First-principles data

Crystal  Space group  Case  Functional  Result
Zr$_{2}$Al$_{3}$  -  (110) thin film, roughly 9 Å in thickness, a {210} face of the cubic parent, outermost aluminum substituted with tin  PBEsol  mean nearest-neighbour (NN) spacing 2.860 angstrom; geometric thickness (center to center of the outermost atoms) 8.544 angstrom; distance from a substituent to the closest unsubstituted atom of the slab 2.895 angstrom
Co$_{5}$Ga$_{6}$  Immm  -  r2SCAN  N(E) within ~0.4 eV of E$_{F}$ 0.472 states/eV per atom
ordered Ta$_{0.75}$Nb$_{0.25}$Mo  P4/mmm  zirconium dopant on a tantalum site ($\mathrm{Zr_{Ta}}$) (site 3 of 3), site fraction 1/12  PBEsol  substitutional energy 0.56 eV
IrRh$_{4}$  R-3m  silver dopant on a rhodium site ($\mathrm{Ag_{Rh}}$) (next to 3 Ir and 9 Rh), site fraction 1/28  r2SCAN  substitutional energy 1.24 eV